Computed values

crystal  space group  theory  rigidity modulus [GPa]  elastic modulus [GPa]  Poisson's ratio σ  density [g/cm3]  bulk modulus [GPa]  universal anisotropy index A^U  measured
tetragonal Ca2LaIn9  P4/mmm  DFT-r2SCAN  26.8  67.4  0.26  6.63  46.6  0.11  -
tetragonal V2Pd9Al  P4/mmm  DFT-r2SCAN  74.0  196  0.32  10.4  184  1.0  -
La2TiPt4Si3  P-4m2  DFT-r2SCAN  50.8  137  0.35  10.6  150  0.48  -
Sn2Te5  C2/m  r2SCAN+rVV10  11.3  28.6  0.27  5.93  19.8  1.9  -
cubic Ca3Ga3Sn2O12  Ia-3d  DFT-r2SCAN  50.6  134  0.33  5.05  129  0.08  -
tetrataenite (FeNi)  -  DFT-r2SCAN  83.3  219  0.31  8.52  195  1.7  FeNi (tetrataenite, P4/mmm): density = 8.28 g/cm³
tetragonal Ca2Pt3Zn4In  P-4m2  DFT-r2SCAN  25.7  70.6  0.37  9.05  92.7  0.40  -
tetragonal Ti4Ga5Al  P4/m  DFT-r2SCAN  81.9  200  0.22  6.04  119  0.29  -
monoclinic Pd2Pt3Al2  C2/m  DFT-r2SCAN  33.9  94.6  0.39  13.6  118  9.6  -
cubic Ba2Sr6RhPd  Fm-3m  DFT-r2SCAN  10.9  27.3  0.26  3.68  18.7  0.01  -
orthorhombic CaSn3Te4  Cmmm  r2SCAN+rVV10  27.3  68.2  0.25  5.86  45.3  2.4  -
ScTi2O5  Cc  r2SCAN+U  86.1  224  0.30  4.07  186  0.25  -
triclinic Ni13Al2  P-1  DFT-r2SCAN  96.4  250  0.30  8.39  203  1.1  -
tetragonal InAlP2  P-4m2  DFT-r2SCAN  41.8  107  0.28  3.68  79.1  0.55  -
triclinic Ba16Nb5N19  P-1  DFT-r2SCAN  22.9  61.2  0.33  5.74  60.7  0.85  -
trigonal SrCa2Sc6O12  P-3  DFT-r2SCAN  85.9  218  0.27  4.11  158  0.12  -